Task: estimate the r2SCAN+rVV10 result for the etch step (*Si)2SiBr2 + HF(g) → (*Si)SiBr2F + *SiH (HF breaking the Si-Si back bond; once the site has reacted with 1 Br2) on (2×1)-reconstructed Si(100) surface with each dimer atom capped by a single Br (1.18 nm² cell) (remark: this method missed its lab check on barriers; includes the strain of a crowded layer; one ligand starts as a bridge to another atom).
Answer: E(TS) − E(adsorbed reactants) 1.73 eV, E_TS (relative to separated reactants) 1.52 eV and reverse activation barrier 2.27 eV

Task: estimate the HSE06-D3(BJ)//r2SCAN+rVV10 with a ωB97M-V cluster correction result for the etch step (*Ge)2GeBr2 + H2O(g) → (*Ge)GeBr2(OH) + *GeH (H2O breaking the Ge-Ge back bond; once the site has reacted with 1 Br2) on (2×1)-reconstructed Ge(100) surface with each dimer atom capped by a single Br (1.28 nm² cell) (remark: r2SCAN+rVV10 missed its lab check on barriers; a higher saddle may lie on the way; includes the strain of a crowded layer; one ligand starts as a bridge to another atom; other bonds change too; the saddle covers only a later part of the step).
Answer: E(TS) − E(adsorbed reactants) 0.60 eV, E_TS (relative to separated reactants) 0.34 eV and overall E_a (max. rise from any state to a later state) 0.60 eV

Task: estimate the rev-vdW-DF2//r2SCAN+rVV10 result for the reaction O-GaMe2* + glycol → O-GaMe(OCH2CH2OH)* + CH4 (co-reactant's ligand exchange; following O-H* + GaMe3 → O-GaMe2* + CH4; the grafted Ga is bonded to one O and one OH of the surface) on α-cristobalite SiO2(101) with 4.9 single silanols per nm² (1.63 nm² cell) (remark: r2SCAN+rVV10 missed its lab check on barriers).
Answer: E(TS) − E(adsorbed reactants) 1.27 eV, energy of the transition state with respect to the infinitely separated reactants 0.08 eV and reverse barrier height measured from the adsorbed product state 1.05 eV

Q: What does RPBE//r2SCAN+rVV10 give for the etch step (*N)SiF3 + HF(g) → *NH + SiF4(g) (HF breaking the last Si-N back bond, with a neighbouring group of the surface as the proton's relay; once the site has reacted with 2 HF) on β-Si₃N₄(0001) surface with 6.0 OH groups and 6.0 NH groups per nm² (1.50 nm² cell) (remark: r2SCAN+rVV10 missed its lab check on barriers; a lower path may exist; the surface is metastable, as it has a lower form)?
A: The E(TS) − E(adsorbed reactants) is 2.00 eV, the E_TS (relative to separated reactants) is 1.71 eV and the activation energy of the reverse reaction starting from the adsorbed products is 2.57 eV.